Simulation summary

two-layer pseudowollastonite (monocalcium silicate), under uniaxial strain of +1.2% in the [001] direction | r2SCAN+D3(BJ)-ATM | calculated E$_{gap}$: 5.43 eV